Formula  Symmetry  System  Theory  Remark  Result
near-interfacial V_O defect with one N atom added, a-HfO2 on a-In3GaZn2O8  -  0.5 Å into the amorphous In3GaZn2O8 from interface 1  r²SCAN  one site in one model; a metastable level in HSE06; the glass itself may hold the carrier; the defect moves or rebonds away from this site; includes a wider rearrangement of the stack; the same calculation in HSE06 missed its lab check  transition level above valence band of amorphous In3GaZn2O8 (+3/+2) 0.89 eV
amorphous SiO2 with 4.1 OH per nm²  -  band of the O-H stretch of hydrogen-bonded OH bonded to Hf and Si (one mode per cell) at the reacting site after the step O-H* + (O)2Hf(NEtMe)2* → (O)3Hf(NEtMe)* + HNEtMe (earlier: Hf(NEtMe)4 binds at O-H and loses NEtMe as HNEtMe, then the grafted group loses NEtMe as HNEtMe to another O-H), 1.5 nm² cell  r²SCAN+rVV10  not checked against measurements; one small patch, and a learned potential made the glass; the product may have lower forms  infrared intensity (per cell, field normal to the surface) 5.2 km/mol
InGaZnO4 in the amorphous phase  -  Zn atom (bonded to 5 O; 3.39 Å from the defect) at an O vacancy (charge +2; the missing O was bonded to 4 Zn; nearest metals Zn at 2.3 Å, Zn at 2.4 Å, Zn at 2.4 Å, Zn at 3.3 Å and Zn at 3.4 Å)  r²SCAN  such values missed their lab check; a learned potential made the glass; the sign means little, as η is near 1  quadrupole coupling C_Q of ⁶⁷Zn -13.5 MHz; field-gradient asymmetry η 0.91
zinc blende InP  F-43m, no. 216  Ir_In center, in its lowest form at each charge  HSE06  -  relaxation volume (charge +1, Fermi level at the valence band top) -15.1 Å³; relaxation volume (charge +1, Fermi level at the conduction band bottom) -0.9 Å³; slope of the formation energy with tensile biaxial strain in the (001) plane (charge +1, Fermi level at the valence band top, minimum over orientations) 26 meV/%; slope of the formation energy with tensile biaxial strain in the (001) plane (charge +1, Fermi level at the valence band top, maximum over orientations) 78 meV/%; slope of the formation energy with tensile strain under uniaxial stress along [110] (charge +1, Fermi level at the valence band top, minimum over orientations) -15 meV/%; slope of the formation energy with tensile strain under uniaxial stress along [110] (charge +1, Fermi level at the valence band top, maximum over orientations) 41 meV/%
excess Mo atom in non-crystalline MgAl2O4  -  charge +3, mean over cells' lowest sites  r²SCAN  this method missed its lab check; a learned potential made the glass  distance from Mo to its nearest atom 2.04 Å
Al  Fm-3m, no. 225  titanium atoms randomly occupying aluminum lattice sites, 2.9 per 100 lattice sites  PBEsol  -  root-mean-square displacement of the atoms from their lattice sites 0.03 Å; largest principal strain against the perfect crystal at equal volume (in any cell, uncertain by up to 2 points) 0.5 %
the first transition state in the aqueous cleavage of the Si-C bond of Si(OH)3-CH3 (a cluster model of a low-k organosilicate) by HF  -  4 further explicit waters, etchant at 1 mol/L, associative path; at this point: Si-F forms and 2 H transfers  B3LYP-D4/C-PCM  -  Si-C distance (bond to the leaving group) 1.868 Å; magnitude of the imaginary frequency 504 cm-1; Si-F distance (forming bond) 1.827 Å; angle between the forming bond and the bond to the leaving group 89 degrees
one Nb adatom on a bare (010)-oriented NiSi surface (Pnma cell with its shortest axis along b)  -  -  transition-state theory on r²SCAN+rVV10  this method missed its lab check on barriers; the adatom is only metastable, as it can enter the surface; probably depends on the cell's size; the thin slab distorts; the surface is metastable, as it has a lower form  rate per path of hopping in the second easiest direction (25 °C) 1e-30 s⁻¹; rate per path of hopping in the second easiest direction (100 °C) 4.3e-22 s⁻¹; rate per path of hopping in the second easiest direction (250 °C) 3e-12 s⁻¹; rate per path of hopping in the second easiest direction (400 °C) 8.6e-07 s⁻¹
amorphous Ti72Si18C10  -  melt-quenched  PBEsol  a learned potential made the glass  typical distance from C to the nearest C 3.34 Å; typical distance from C to the nearest Si 3.25 Å; typical distance from C to the nearest Ti 2.06 Å; typical distance from Si to the nearest Si 3.03 Å; typical distance from Si to the nearest Ti 2.51 Å; typical distance from Ti to the nearest Ti 2.68 Å
wurtzite AlN  P63mc, no. 186  Pt_Al center, charge -3, Pt relaxed off the site  HSE06 (partly with r²SCAN force constants) + T-matrix  not checked against measurements; the defect's scattering is probably a little low; a charged defect's resonance can depend on the cell's size  lowest resonant phonon-scattering frequency (sharp or broad, from the scattering phase shifts) 1.9 THz
Al3Sc  Pm-3m, no. 221  sulfur atoms randomly occupying aluminum lattice sites, 2.9 per 100 lattice sites, or 4% of the Al sites, atoms at rest, averaged over directions  r²SCAN + Kubo-Greenwood on PBEsol geometries  -  residual resistivity 39.0 μΩ cm; residual resistivity per defect concentration 14 μΩ cm per % of sites
Ru(C6H6)(chd) adsorbed on Al-terminated RuAl(100) precovered with 16.1 H per nm²  -  1.61 nm² cell, chd: 1,3-cyclohexadiene  optB88-vdW//rev-vdW-DF2  the same calculation in rev-vdW-DF2 missed its lab check on clean surfaces; it binds differently on the clean surface  change in adsorption energy from the clean surface (positive if weaker) -0.96 eV
ceria (CeO2)  Fm-3m  Ni on Ce's site  DD-RSH-CAM  less sure for a partly filled d or f shell; r2SCAN misplaces the host's 4f levels; an unsure finite-size correction; this method missed its lab check  transition level above valence band (+6/+5) 0.65 eV; transition level below conduction band (+6/+5) 4.48 eV
amorphous In-Ga-Zn oxide (In:Ga:Zn = 1:3:6)  -  O atom (bonded to 1 In, 1 Ga and 2 Zn; 2.80 Å from the defect) at interstitial H (charge +1; as a hydroxyl; nearest metals Ga at 2.4 Å, Ga at 2.5 Å, Zn at 2.6 Å, Zn at 2.7 Å and Ga at 2.9 Å)  r²SCAN  not checked against measurements; a learned potential made the glass; without the cell's charged background, about 0.2 eV higher per unit of positive charge; with the core hole its sign may differ  initial-state O 1s binding-energy shift (relative to its element's mean in the defect-free film) 0.45 eV; initial-state O 1s binding-energy shift (relative to the same atom without the defect) 0.65 eV
reaction Zr(CH3O)(MeCp)2(CH3)(g) + 2 SiHCl3(g) + H2(g) → ZrSi2(s) + MeCpH(g) + cyclo[C(CH2)CHCHCHCH](g) + 1/2 C2H4(g) + HCHO(g) + 6 HCl(g)  -  MeCpH: 1-methylcyclopentadiene  rev-vdW-DF2  this method missed its lab check, putting depositions too far uphill  electronic reaction energy 9.04 eV; reaction free energy with each gas at 1 bar (200 °C) 4.87 eV; reaction free energy with each gas at 1 bar (300 °C) 4.09 eV; reaction free energy with each gas at 1 bar (400 °C) 3.32 eV
PtSi  Pnma, no. 62  MnP-type structure, axes b < a < c, in shear on (010) along [100], other stresses relaxed  RPBE  in r2SCAN the structure is unstable, or nearly so, even before it's strained  true shear stress (at 21% shear strain) 4.91 GPa; true shear stress (at 24.5% shear strain) 5.32 GPa; true shear stress (at 28% shear strain) 5.67 GPa; true shear stress (at 29.8% shear strain) 5.79 GPa; true shear stress (at 30.6% shear strain) 5.80 GPa